r2SCAN meta-GGA predicts that a free-standing wire, 0.44 nm across and running along [001], of tetragonal HfAl₃ [I4/mmm] (D022 structure, 8 atoms per repeat, as Al6Hf2) has a N_broken/N_bulk for bonds no longer than 3.33 Å in the ideal cut of 58 % and a fraction of undercoordinated atoms in the ideal bulk-cut structure of 100 %. r2SCAN meta-GGA predicts that a free-standing wire, 0.42 nm across and running along [111], of cubic tantalum mononitride (TaN) [Fm-3m] (10 atoms per repeat, as Ta5N5) has a N_broken/N_bulk for bonds no longer than 2.64 Å in the ideal cut of 53 % and a fraction of undercoordinated atoms in the ideal bulk-cut structure of 100 %. r2SCAN meta-GGA gives a free-standing wire, 0.93 nm across and running along [110], of tetragonal titanium aluminide (TiAl) [P4/mmm] (indices of the four-atom cell, 12 atoms per repeat, as Al6Ti6) a N_broken/N_bulk for bonds no longer than 3.37 Å in the ideal cut of 28 % and a fraction of undercoordinated atoms in the ideal bulk-cut structure of 75 %.